Compound	Case	Theory	Remark	Change in the electrostatic potential offset (upper vacuum plateau minus lower) [mV]	Switchable 2D polarisation (half the magnitude of the change in vertical dipole per unit area) [pC/m]
bilayer of α-In2Se3-type Ga2Se3 (fourfold side up) on α-In2Se3-type Ga2Se3 (fourfold side down) sliding from AbBcA BaCcB to AbBcA CbAaC stacking	stacking sequence read from the bottom up, capital letters denote anions	HSE06-D3(BJ) on r2SCAN+rVV10 geometries	not checked against measurements	-63.1	0.279
bilayer BN (0° twist, sliding from Ab Bc to Ab Ca)	layers pressed together at 0.5 GPa, registry given from bottom to top, anions as capital letters	HSE06-D3(BJ) on r2SCAN+rVV10 geometries	not checked against measurements	-246.7	1.092
parallel bilayer of SnS2 on H-MoTe2 sliding from AbA BcA to AbA CaB stacking	stacking notation starts at the bottom, capitals mark anions, common in-plane lattice imposed on the layers	optB86b-vdW	not checked against measurements; rough, as the gap is nearly or fully closed	87.5	0.388
AP-stacked bilayer SnS2 along the sliding path from AbC AcB to AbC BaC	ε_biaxial = -4%, registry given bottom first, anions in caps	HSE06-D3(BJ) on r2SCAN+rVV10 geometries	not checked against measurements	4.9	0.022
bilayer of α-In2Se3-type Ga2S3 (fourfold side down) sliding from AbBcA BcCaB to AbBcA CaAbC stacking	stacking sequence read from the bottom up, capital letters denote anions	HSE06-D3(BJ) on r2SCAN+rVV10 geometries	not checked against measurements	-12.2	0.054
an antiparallel bilayer of PtS2 sliding from AbC AcB to AbC BaC stacking	under a vertical pressure of 8 GPa, sites lettered from the bottom, anions in capitals	HSE06-D3(BJ) on r2SCAN+rVV10 geometries	not checked against measurements	-404.6	1.791
bilayer of H-MoSTe (Te-Mo-S from the bottom) on WSe2 sliding from AbA BcB to AbA CaC stacking	stacking notation starts at the bottom, capitals mark anions, common in-plane lattice imposed on the layers	HSE06-D3(BJ) on r2SCAN+rVV10 geometries	not checked against measurements	65.0	0.288
AP-stacked bilayer ZrSe2 along the sliding path from AbC AcB to AbC BaC	layers pressed together at 2 GPa, registry given from bottom to top, anions as capital letters	HSE06-D3(BJ) on r2SCAN+rVV10 geometries	not checked against measurements	-138.4	0.613
bilayer of MoSSe (Se-Mo-S from the bottom) on MoSSe (S-Mo-Se from the bottom) sliding from AbA BcB to AbA CaC stacking	stacking sequence read from the bottom up, capital letters denote anions	HSE06-D3(BJ) on r2SCAN+rVV10 geometries	not checked against measurements	69.5	0.308
parallel bilayer of WSi2N4 sliding from AbBcBbA BcCaCcB to AbBcBbA CaAbAaC stacking	stacking sequence read from the bottom up, capital letters denote anions	HSE06-D3(BJ) on r2SCAN+rVV10 geometries	not checked against measurements	-258.6	1.145